* Ga8Se5S3 (P3m1), under biaxial strain of -1.5% in the (0001) plane: MACE-MPA-0+D3(BJ) (machine-learned potential) energy relative to the unstrained cell 4.505 meV/atom, mean in-plane stress, positive in tension -2.121 GPa
* PbCdF4 (P4/mmm), [110] axis strained uniaxially by +3%: GGA-PBEsol calculated smallest direct gap 3.331 eV